Calculated properties

transition-state theory on rev-vdW-DF2//r2SCAN+rVV10 (no better than guessing on published processes) gives the initial uptake of (cyclopentadienyl)tris(dimethylamido)hafnium after the inhibitor 3-hexyne (100 Pa; a full layer wherever it stays) on clean Ru(0001) surface versus an a-HfO2 surface with 6.7 OH groups per nm² (partial pressure of the precursor: 10 Pa) (remark: this method missed its lab check on sticking probabilities; first steps on ideal surfaces, not a film's selectivity; one patch of a glass that a learned potential made; this approach missed its lab check on selectivity; uptake on Ru(0001) is rough) a log10 of the uptake rate on Ru(0001) over that on HfO2 (150 °C) of -24.5, a log10 of the uptake rate on Ru(0001) over that on HfO2 (250 °C) of -21.9 and a log10 of the uptake rate on Ru(0001) over that on HfO2 (350 °C) of -19.7.